Computed values

Q: What does optB88-vdW//r2SCAN+rVV10 give for the reaction [C6H6N]* + HfCp(NMe2)3 → NMe2* + [C6H6N]Hf(C5H5)(NMe2)2 (HfCp(NMe2)3 = (cyclopentadienyl)tris(dimethylamido)hafnium) at a full inhibitor layer of aniline (bound by aniline → C6H6N* + ½ H2; 5.4 per nm²) on bare Cu(111) surface (1.48 nm² periodic slab model) (remark: not checked against measurements; a surface atom is drawn up, over an unknown barrier; an inhibitor lifts off the surface, over an unknown barrier; from a constrained structure, not a true saddle)?
A: The transition-state energy (relative to the separated reactants) is 1.78 eV and the activation barrier (from the adsorbed state) is 2.57 eV.

Q: What does rev-vdW-DF2//r2SCAN+rVV10 give for the reaction O-[C8H11O2Si]* + Ru(EtCp)2 → O-Ru(EtCp)* + [C8H11O2Si]EtCp (Ru(EtCp)2 = bis(ethylcyclopentadienyl)ruthenium) at a full inhibitor layer of trimethoxy(phenyl)silane (bound by SiPh(OMe)3 + H* → SiC8H11O2* + CH4O; 2.1 per nm²) on amorphous SiO₂ film surface with an areal OH density of 4.1/nm² (1.45 nm² periodic slab model) (remark: not checked against measurements; a higher saddle may lie on the way; from a constrained structure, not a true saddle; one patch of a glass that a learned potential made; the slab has a lower form)?
A: The transition-state energy (relative to the separated reactants) is 3.24 eV and the activation barrier (from the adsorbed state) is 3.86 eV.

Task: estimate the rev-vdW-DF2 on r2SCAN+rVV10 geometries result for the reaction Si-N + NH3 → Si-NH2 + H-N of one molecule with one Si-N bond in amorphous Hf2Si2O5N2 (at one 1.69 Å bond picked as typical, with the attacked Si bonded to 2 O and 2 N, and the leaving N to 3 Si at angles of 120° and 151° to the bond) (remark: barely checked against measurements; a learned potential made the glass; other bonds change too; probably about 0.2 eV too low, to judge by coupled cluster on molecules; the search is unsure in glasses with a metal; the attacked bond doesn't fully break).
Answer: transition-state energy (relative to the free gas and the empty glass) 2.08 eV

Q: What does r2SCAN+rVV10 give for the reaction Hf(NMe2)4 → HfC8H24N4(H)* (in which the surface's O-H bond parts, with what it took from the surface in brackets; Hf(NMe2)4 = tetrakis(dimethylamido)hafnium) at a full inhibitor layer of hexafluoroacetylacetone (enol) (bound by Hhfac + OH* → C5HO2F6* + H2O; 2.5 per nm²) on amorphous HfO₂ film surface with an areal OH density of 6.7/nm² (1.19 nm² periodic slab model) (remark: not checked against measurements; an unconfirmed saddle; one patch of a glass that a learned potential made)?
A: The transition-state energy (relative to the separated reactants) is 0.02 eV, the activation barrier (from the adsorbed state) is 0.69 eV and the shift of the transition-state energy by the inhibitor (inhibited less uninhibited surface, each at its best site) is 2.47 eV.